Task: estimate the PBE+D3(BJ) result for tin platinum telluride (SnPtTe4) (C2/m).
Answer: DOS near E_F (about ±0.2 eV) 0.435 states/eV per atom